Computed values

Compound, Space group, System, Theory, Remark, Result
C, Fd-3m, "Cr on C's site, charge -1, spin 1/2, about D2d symmetry, nucleus: C with 3 C at 1.50 Å and 1 Cr at 1.78 Å, 1.78 Å from the atom with the most spin, mean of 4 alike", DD-PBE0 on HSE06 geometries, -, ¹³C Fermi contact term a -16.3 MHz; anisotropic ¹³C HFC A_aniso (A∥ = A_iso + 2A_aniso) 0.64 MHz; ∫(ρ↑ − ρ↓) dV over the atom's Voronoi cell -0.005 electrons
atomic Ir adsorbed on Al/Ir-terminated IrAl(110) precovered with 4.9 AlCl per nm², -, surface cell area 1.02 nm², r2SCAN+rVV10//rev-vdW-DF2, "the same calculation in rev-vdW-DF2 missed its lab check on clean surfaces; the layer rearranges into a higher form than its reference, and a lower one may exist", "formation energy, Ir(s) reference -0.21 eV; change in E_ads with respect to the pristine surface (positive = less strongly bound) -2.03 eV"
"V_O defect in amorphous In-Ga-Zn oxide, In/Ga/Zn = 1/1/2", -, "sample #4, 162 atoms", HSE06 (relaxed in HSE06) + transition-state theory with r2SCAN prefactors, a learned potential made the glass; not checked against measurements; corrected for the glass's own relaxation, "Arrhenius E_a of defect diffusivity D, charge +2, 100–400 °C 1.17 eV; log10 of the Arrhenius prefactor of the diffusivity in cm²/s for charge +2 between 100 and 400 °C -2.1"
adsorbate-free NiAl(110), -, "ordered monolayer of the carboxylic acid C19H38O2 (R-COOH → RCOO* + ½ H2, R = octadecyl), molecular coverage 3.46 nm⁻², 2 per periodic cell", rev-vdW-DF2, this kind of calculation missed its lab check; such tilts were far too large, mean θ_tilt (tail axis to surface normal) 52 degrees
"Co_2/β-Si3N4(10-10) with surface NH2 and NH densities of 4.5 and 4.5 nm⁻², respectively", -, without surface reaction, HSE06+D3(BJ)//r2SCAN+rVV10, the same calculation in r2SCAN+rVV10 missed its lab check; may include a change of the surface itself; an atom lies within the surface, "heaped or upright form energy, taken relative to the flat-lying form 0.13 eV"
OsAl, "Pm-3m, no. 221", -, r2SCAN, not checked against measurements, bulk Sharvin conductance per unit area in the [1-21] direction at 300 K 1.36 ×10¹⁵ S/m²
"In-Ga-Zn oxide (amorphous, 3:1:2 metal atomic ratio)", -, "In atom (bonded to 5 O and 1 H; to 6 O without the defect; 2.04 Å from the defect) at an O vacancy holding one H (charge +1; as H on metal; the missing O was bonded to 1 In and 2 Zn; nearest metals Zn at 1.9 Å, Zn at 2.0 Å, In at 2.1 Å, In at 3.3 Å and Ga at 3.4 Å)", LAK on r2SCAN geometries, "such values missed their lab check, which had only other elements; a learned potential made the glass; the sign means little, as η is near 1", ¹¹⁵In C_Q 48 MHz
Co, "P6_3/mmc, no. 194", "stretched along [0001] with all other stress components relaxed to a constant 4 GPa hydrostatic pressure, stress and strain in excess of their hydrostatic values", PBEsol, -, ΔH at tensile strain ε = 1% 1.4 meV atom⁻¹; ΔH at tensile strain ε = 2.5% 8.3 meV atom⁻¹; ΔH at tensile strain ε = 5% 31.4 meV atom⁻¹; ΔH at tensile strain ε = 7.5% 66.2 meV atom⁻¹; ΔH at tensile strain ε = 10% 110.6 meV atom⁻¹